r²SCAN molecular dynamics gives one impact of a neutral 25 eV Ar atom on initially bare TiN(100), after 5.6 exchanges per nm² of N for O (perpendicular impact, aimed 1.02 Å laterally from a surface O at the very top and 1.35 Å from a Ti atom 0.2 Å beneath the top, 0 K slab) (remark: one trajectory, not a mean) a total kinetic energy of the atoms remaining at the end of the 258 fs trajectory of 5.50 eV, a net potential energy gained by the end of the 258 fs simulation of 9.04 eV and an energy extracted by the damping forces emulating the rest of the solid over the whole 258 fs run of 6.37 eV. r²SCAN molecular dynamics predicts that one impact of a neutral 25 eV Xe atom on bare W(110) surface (impact along the surface normal, target point offset 0.1 Å from the highest W, lateral distances 0.10 Å to top W and 1.48 Å to subsurface W (2.1 Å deep), substrate temperature 0 K) (remark: one trajectory, not a mean) has a total kinetic energy of the atoms remaining at the end of the 417 fs trajectory of 5.18 eV, a net potential energy gained by the end of the 417 fs simulation of 10.61 eV and an energy extracted by the damping forces emulating the rest of the solid over the whole 417 fs run of 6.80 eV. r²SCAN molecular dynamics predicts that one impact of a neutral 25 eV H atom on a-Si3N4 with F and NH after structural rearrangement (perpendicular incidence, target point 0.1 Å from the highest Si, line 0.69 Å from F lying 0.6 Å above the top and 0.10 Å from Si lying 0.8 Å below the top, substrate at 0 K) (remark: one trajectory, not a mean; a learned potential made the glass) has a total kinetic energy of the atoms remaining at the end of the 78 fs trajectory of 1.80 eV, a net potential energy gained by the end of the 78 fs simulation of 1.49 eV and an energy extracted by the damping forces emulating the rest of the solid over the whole 78 fs run of 0.13 eV. r²SCAN molecular dynamics gives one impact of a neutral 50 eV Ar atom on α-cristobalite SiO2(101) with 4.9 single silanols per nm², after adding 4.9 HCl per nm² (0° incidence, aim 0.1 Å from the highest Si atom, line of flight 1.42 Å from Cl at +2.3 Å and 0.07 Å from H at +0.8 Å relative to the top, T_slab = 0 K) (remark: one trajectory, not a mean) a total kinetic energy of the atoms remaining at the end of the 502 fs trajectory of 7.65 eV, a net potential energy gained by the end of the 502 fs simulation of 9.47 eV and an energy extracted by the damping forces emulating the rest of the solid over the whole 502 fs run of 27.81 eV. r²SCAN molecular dynamics predicts that one impact of a neutral 25 eV Kr atom on Si(100)-2×1 fully covered by Br-Si-Si-Br dimers (0° incidence (along the normal), aimed 0.1 Å from the top Si atom, passing an Br 2.1 Å above the top at 0.77 Å and an Si at the top at 0.10 Å, slab temperature 0 K) (remark: one trajectory, not a mean) has a total kinetic energy of the atoms remaining at the end of the 641 fs trajectory of 3.56 eV, a net potential energy gained by the end of the 641 fs simulation of 10.87 eV and an energy extracted by the damping forces emulating the rest of the solid over the whole 641 fs run of 9.68 eV.